Simulation summary

Task: estimate the r2SCAN result for Cl₄Cs₂F₂Mn [I4/mmm].
Answer: net moment 0.3 μB/atom

Q: What does LDA give for CoNi [P6̄m2]?
A: The net moment is 1.1 μB/atom.
In the lab, CoNi (Fm-3m) shows a saturation moment per atom of 1.2 μB (extrapolated to 0 K and infinite field, magnetic induction).